- H_i at the SiO₂/GaN interface for both polarities of GaN, 3.4 Å from interface 2 into the amorphous SiO₂ layer, N-polar GaN(0001̄) in contact with a-SiO₂, +1 charge state bonded to 1 O, -1 charge state bonded to 1 Ga: HISS (remark: one site in one model; includes a wider rearrangement of the stack; the same calculation in HSE06 missed its lab check) Et − Ev (+1/-1), GaN 3.55 eV
- vacant O site near the boundary between Al₂O₃ and GaN(0001), 1.7 Å into amorphous Al₂O₃ from interface 2 (N face, (0001̄), of GaN), site bonded to 3 Al: DFT-r2SCAN (remark: one site in one model; a metastable level in HSE06; a lower structure may be missing; the same calculation in HSE06 missed its lab check) Et − Ev (+2/+1), GaN 2.06 eV